According to DFT (r2SCAN), La3RhPdPtSn3 in P-6, hexagonal has an interband ε_2 averaged over 800–2500 nm of 20.
At the r2SCAN+rVV10 level, K2NaErCl6 in P21/c, monoclinic shows an electron effective mass m* of 9.90 mₑ.